DFT results

| Formula | Symmetry | System | Theory | Remark | E_surf [J/m^2] |
|---|---|---|---|---|---|
| Bi6TeO12 | R-3 | (14-50) surface | r2SCAN meta-GGA | - | 0.3 |
| ZnP2N4 | R-3 | (01-12) surface | r2SCAN meta-GGA | - | 2.2 |
| (100) tetragonal Ru-Be compound RuBe3 surface | No. 139 | - | r2SCAN meta-GGA | - | 2.7 |
| cubic Ni2GaO4 (nickel gallium oxide) | No. 227 | (310)-oriented surface | r2SCAN meta-GGA | - | 1.5 |
| Hf3Zr3Cu2Au | I4mm | (001) surface | r2SCAN meta-GGA | - | 1.4 |
| orthorhombic MoOsB4 (molybdenum osmium boride) | No. 51 | (011)-oriented surface | r2SCAN meta-GGA | - | 3.0 |
| hexagonal Rh3Sn2Ge (rhodium tin germanide) | No. 174 | (10-11)-oriented surface | r2SCAN meta-GGA | - | 1.4 |
| orthorhombic CaHgO2 (calcium mercury oxide) | No. 63 | (001)-oriented surface | r2SCAN meta-GGA | perhaps lowered by a distortion | 0.8 |
| (102) tetragonal Ga4 Ge1 Hg2 P8 Si1 surface | No. 111 | - | r2SCAN meta-GGA | - | 0.8 |
| TiRe2Al | Fm-3m | (211) surface | r2SCAN meta-GGA | - | 2.2 |
| (100) tetragonal Hf-Be-Ga compound HfBeGa2 surface | No. 123 | - | DFT (PBEsol) | - | 1.7 |
| Pb4Sn2TaSbO13 | P21 | (100) surface | r2SCAN meta-GGA | - | 1.0 |
| tetragonal Ba4PdAs2 (barium palladium arsenide) | No. 122 | (103)-oriented surface | r2SCAN+rVV10 | may be polar | 0.7 |
| PtSiS3 | C2/m | (20-3) surface | r2SCAN+rVV10 | - | 0.2 |
| tetragonal Fe4N (iron nitride) | No. 139 | (001)-oriented surface | r2SCAN meta-GGA | - | 1.8 |
| orthorhombic PbP (lead phosphide) | No. 51 | (012)-oriented surface | r2SCAN meta-GGA | - | 0.3 |